First-principles data

Compound & Symmetry & System & Method & Remark & Result \\
\hline
regular Si-Si bond near the SiO2/Si(001) interface (model 2) & - & 1.9 Å into the Si from interface 1, total charge 0, reaction: Si-Si + HF → Si-F + H-Si & r²SCAN+rVV10 + transition-state theory with a kT/h prefactor & one path at one site in one model; an end point may not be fully relaxed; not checked against measurements & decadic logarithm of the ZPVE-corrected rate constant of the reverse reaction in s⁻¹ at 125 °C -15.8; decadic logarithm of the ZPVE-corrected rate constant of the reverse reaction in s⁻¹ at 400 °C -3.8 \\
monoclinic ZrO2 & P2_1/c & Ti_Zr-N_O complex, charge +2, spin 1/2, on the O site with 3 Zr at a mean 2.09 Å, about C1 symmetry, nucleus: Zr with 7 O at 2.02 to 2.29 Å, 3.07 Å from the atom with the most spin & r²SCAN on HSE06 geometries & hardly checked against measurements for such a metal; the isotropic part is numerically unsure by about 3 MHz; the isotropic part lacks core polarization; in a test radical the isotropic part was over 25% off the all-electron value & ⁹¹Zr isotropic hyperfine coupling constant -19.6 MHz \\
Co & P6_3/mmc & unsupported 2.98-nm-thick nanosheet with (10-10) faces, made, 28 atomic layers, Co termination top and bottom, bulk-truncated d12 = 0.71 Å & PBEsol & a lower magnetic state may have been missed & largest atomic moment, m_max 1.76 Bohr magnetons; lowest site magnetic moment (largest moment taken as positive) 1.56 Bohr magnetons; signed sum of atomic magnetic moments in the 28-atom cell 44.62 Bohr magnetons \\
H2 adsorbed on Si(110), with one H on each top Si atom & - & coverage 0.80 per nm², intact & HSE06-D3//r²SCAN+rVV10 & not checked against measurements & adsorption energy (negative if bound) -0.05 eV \\
Aurivillius-phase Ta2Bi2SrO9 & Cmc2_1 & Pt_Sr, μi = μi(pure element) for every species & rev-vdW-DF2 with HSE06 band edges & not checked against measurements & defect formation energy with EF halfway between the VBM and CBM 8.35 eV; equilibrium charge state for a mid-gap Fermi level 0.00 e \\
the reaction Al(CH3)(Cp)* → Al(Cp)* + CH3* on Al-terminated D023-ZrAl3(110) & - & - & harmonic transition-state theory on optB88-vdW//rev-vdW-DF2 & the same calculation in rev-vdW-DF2 missed its lab check on barriers & log₁₀ of the forward rate constant kf (s⁻¹) at 200 °C 11.9; log₁₀ of the forward rate constant kf (s⁻¹) at 300 °C 12.0; log₁₀ of the forward rate constant kf (s⁻¹) at 400 °C 12.1; log10 kb (s⁻¹ per site, unit coverages) at 300 °C 11.0 \\
product complex of the gas-phase protolysis NbCp(CO)4 + HI → NbI(CO)4 + CpH & - & singlet state & PBE0-D3(BJ)//ωB97X-D3(BJ) & not checked against measurements & ΔH(298 K) relative to separated reactants -0.2 kJ mol⁻¹ \\
the reaction Mo(PF3)4* → Mo(PF3)3* + PF3* on Mo/Si-terminated tetragonal MoSi2(110) & - & - & harmonic transition-state theory on RPBE//rev-vdW-DF2 & an earlier saddle may be higher; no saddle was found on the path & log₁₀ of the forward rate constant kf (s⁻¹) at 200 °C 9.2; log₁₀ of the forward rate constant kf (s⁻¹) at 300 °C 10.1; log₁₀ of the forward rate constant kf (s⁻¹) at 400 °C 10.7 \\
regular Sn-Al bond with added 2 H near the interface of amorphous Al2O3 on SnO(001) & - & 0.7 angstroms inside the SnO from interface 1 & HISS & one site in one model; the passivant doesn't stay bonded at the defect; the defect moves or rebonds away from this site; not checked against measurements & energy released on binding 2 free H atoms, EF = E_VBM of SnO 5.63 eV; E_bind (positive = bound) referenced to 2 H atoms in vacuum, EF = (E_VBM + E_CBM)/2 of SnO 5.23 eV; binding energy of 2 H atoms with respect to free atoms, positive for bound, Fermi level at the SnO conduction-band edge 4.83 eV \\
amorphous In-Ga oxide (In:Ga = 1:2) & - & O atom (bonded to 3 Ga at 1.87 to 2.07 Å), defect-free, quenched sample 4 & HSE06 on r²SCAN geometries & such values missed their lab check; a learned potential made the glass & C_Q(¹⁷O) 3.76 MHz \\
single In atom on freestanding 1H-WSe2 monolayer with one Se vacancy in the top Se layer & - & - & rev-vdW-DF2 on r²SCAN+rVV10 geometries & the same calculation in r2SCAN+rVV10 missed its lab check & energy relative to an adatom on the pristine sheet at its deepest site -1.20 eV \\
clean AlN(10-10) & - & ordered monolayer of the phosphonic acid C11H26NO3P (R-PO(OH)2 → RPO3H* + H*, R = 11-aminoundecyl, H* on a surface anion), coverage 3.24 molecules nm⁻², 1 per surface cell & rev-vdW-DF2 & this kind of calculation missed its lab check; such tilts were far too large; protons moved, so the layer isn't quite the equation's product & tail-group tilt (from surface normal) 55 degrees \\
reaction RhCp(CO)2* → RhCp(CO)* + CO* on Rh(211) precovered with 11.2 H per nm² & - & in-plane cell area 1.78 nm² & harmonic transition-state theory on RPBE//rev-vdW-DF2 & an adsorbate's ring lies on the surface, and has nearly left its metal; may be too fast, as any rise to the separated fragments isn't counted & log₁₀ of the forward rate constant kf (s⁻¹) at 200 °C 11.4; log₁₀ of the forward rate constant kf (s⁻¹) at 300 °C 11.7; log₁₀ of the forward rate constant kf (s⁻¹) at 400 °C 11.9 \\
the aqueous cleavage of the Si-N bond of Si(NHSiH3)(NH2)2-NHSiH3 (a cluster model of silicon nitride) by OH⁻ with N(CH3)4⁺ & - & 3 further explicit waters, etchant at 1 mol/L, its parts already together, associative path & PBE0-D3(BJ)/SMD//B3LYP-D4 & this method missed its lab check & ΔG of the reactant complex vs. separated reactants (25 °C) 20.9 kJ mol⁻¹; ΔG of TS1 for Si-O bond formation at 25 °C with respect to the separate reactants 51.1 kJ mol⁻¹; free-energy difference at 25 °C (first intermediate, an adduct, minus separated reactants) 24.5 kJ mol⁻¹; ΔG‡(TS2, H transfer) measured from the separated reactants at 25 °C 51.1 kJ mol⁻¹; Gibbs free energy of the second intermediate (adduct) relative to the separated reactants at 25 °C 51.9 kJ mol⁻¹; ΔG(separated reactants → adduct IM3) at 25 °C 48.0 kJ mol⁻¹ \\
Al2SbAs & P-4m2 & interstitial Ti, an ordered alloy & HSE06 & - & closest titanium–aluminum distance, charge state +2 2.77 Å; closest titanium–aluminum distance, charge state +1 2.74 Å \\
initially clean Al(110) surface with Br at a coverage of 4.4 × 10¹⁴ cm⁻² & - & recoil ejection of Br from the surface, momentum imparted along the outward normal to the topmost atom, Br, held to the surface by 1 Br-Al bond, 0.90 nm² surface cell at 0 K & r²SCAN molecular dynamics & not checked against measurements & estimated residual outward kinetic energy of BrAl after escape, for a recoil energy of 3.873 eV 0.08 eV; estimated residual outward kinetic energy of BrAl after escape, for a recoil energy of 3.936 eV 0.13 eV; estimated residual outward kinetic energy of BrAl after escape, for a recoil energy of 4.645 eV 0.44 eV; estimated residual outward kinetic energy of BrAl after escape, for a recoil energy of 4.909 eV 0.53 eV \\
AlSc & Pm-3m & He diffusing interstitially, at 1 bar He, assuming a dilute solution and no compound formation & r²SCAN+rVV10 + harmonic transition-state theory on rescaled r²SCAN geometries and vibrations & not checked against measurements & log₁₀ of the permeability Φ (atoms m⁻¹ s⁻¹) at 100 °C -29.0; log₁₀ of the permeability Φ (atoms m⁻¹ s⁻¹) at 400 °C -8.7; log₁₀ of the permeability Φ (atoms m⁻¹ s⁻¹) at 800 °C 0.7 \\
the aqueous cleavage of the Si-O bond of Si(CH=CH2)(CH3)2-OSiH3 (a cluster model of a silylated oxide or low-k film) by acid hydrolysis with H3O⁺ & - & 3 further explicit waters, etchant at 1 mol/L, direct path with no adduct & r²SCAN-D4/SMD//B3LYP-D4 & this method missed its lab check; the change with temperature is unreliable; probably too high, as the hydronium must stay beside the bond & common logarithm of the transition-state theory (TST) rate per bond per second in 1 molar etchant at 80 °C -2.9; common logarithm of the transition-state theory (TST) rate per bond per second in 1 molar etchant at 160 °C -1.4 \\
lone Sn adatom at a square-microfaceted A step on Hf(0001) & - & - & transition-state theory on RPBE with PBEsol's prefactor & the same calculation in r2SCAN+rVV10 missed its lab check on barriers; the slab's magnetism may be an artefact; only a scale, as the barrier is under 3 kT & rate constant k(400 °C) per path for terrace hops 1.1e+11 s⁻¹ \\
attack of H3PO4 in water that splits the In–O bond of the anionic indium silicate model cluster [In(OH)3–OSi(OH)3]⁻ & - & microsolvated by 3 extra waters, 1 mol/L etchant, metal binds the entering ligand first & LC-ωPBE-D3(BJ)/SMD//B3LYP-D4 & this method missed its lab check; a structure keeps a stray imaginary mode; the metal has fewer neighbors than in many solids, so may react far more easily than its film; the metal may hold too few waters; ωB97M-V's barriers on metals are below measured ones; forms with a further bridge, which can be much lower, were left out & maximum Gibbs energy rise from the reactants or any minimum to a later transition state at 25 °C 39.1 kJ mol⁻¹; common logarithm of the transition-state theory (TST) rate per bond per second in 1 molar etchant at 25 °C 6.0 \\
indium zinc oxide (amorphous, 1 In per 5 Zn) & - & Zn atom (bonded to 4 O; 3.11 Å from the defect) at an O vacancy holding one H (charge +1; as H on metal; the missing O was bonded to 4 Zn; nearest metals Zn at 1.9 Å, Zn at 2.0 Å, Zn at 2.1 Å, Zn at 3.1 Å and Zn at 3.1 Å) & LAK on r²SCAN geometries & such values missed their lab check; a learned potential made the glass & nuclear quadrupole coupling constant C_Q of ⁶⁷Zn -8.4 MHz \\
β-ZrF4(100) with one added ZrF4 unit & - & ligand transfer F* + HI → I* + HF, which hands I to the added Zr atom (originally bonded to 6 F), 1.54 nm² cell & ωB97M-V//r²SCAN+rVV10 & r2SCAN+rVV10 missed its lab check on barriers & activation energy from the adsorbed state 0.50 eV; ΔETS (relative to the separated reactants) 0.20 eV; ETS − E_products(ads) 0.28 eV; overall barrier including desorption (largest rise from any state to a later one) 0.75 eV \\
polar HfO2 (Pca2_1, No. 29) with 12.5% Y occupancy of the cation positions, the dopants grouped on adjoining sites and 3.12% of the O positions left empty to compensate & - & unstressed, Hf28Y4O62 simulation cell, polarization switching of 32 f.u. along the lowest unconstrained path identified & PBEsol & not checked against measurements & polarisation switching barrier 23.7 meV per formula unit \\
polar orthorhombic ZrO2 (space group 29) with cation-site Sr at 6.25% and compensating O vacancies on 3.12% of the O sublattice & - & (111) film, 0% biaxial strain, Zr30Sr2O62 SQS cell, homogeneous polarization switching via Pbcm with O crossing the cation planes & r²SCAN+rVV10 & - & cell volume per cation at the saddle point 34.02 Å3; calculated bandgap (at the transition state) 3.79 eV \\